Simulation summary

formula & space group & system & theory & remark & result \\
\hline
ordered Zr0.5Ti0.5Si & Pmc2_1 & - & DFT (PBEsol) & - & formation energy -0.9 eV atom⁻¹ \\
ordered Hf0.75Ti0.25S2 & P2/m & two-dimensional (2D) nanosheet, 1 layer & rev-vdW-DF2 & - & EA 5.6 eV \\
Sb2Te3 & R-3m & two-dimensional (2D) nanosheet, 2 layers & DFT (r2SCAN) & - & E_vac − E_VBM 4.7 eV \\
3R-Nb2CS2 & - & two-dimensional (2D) nanosheet, 3 layers & vdW-DF-C09 & - & workfunction 5.5 eV \\
Cu8O3S & P-42m & neutral Cu vacancy (next to 2 O), 24-atom cell & DFT (PBE) & doubtful & net spin magnetisation per cell 0.003 Bohr magnetons; highest spin moment of any atom 0.000 Bohr magnetons \\
CaMn2Sb2 & P-3m1 & Pb incorporated on the Sb sublattice, 1 in 12 & DFT (PBEsol) & doubtful & net spin magnetisation per cell 0.254 Bohr magnetons; highest spin moment of any atom 4.180 Bohr magnetons \\
Sn2PtS6 & P-3m1 & neutral Pt vacancy, 36-atom cell & PBE+D3(BJ) & - & mean outward displacement of first-shell atoms from the defect site -0.152 angstrom; maximum host-atom displacement 0.821 angstrom \\
Li2Mg4PtNi & R-3m & neutral Pt on the Mg site (next to 4 Li, 1 Ni and 3 Pt), 32-atom cell & DFT (PBE) & - & mean outward displacement of first-shell atoms from the defect site -0.065 angstrom; maximum host-atom displacement 0.263 angstrom \\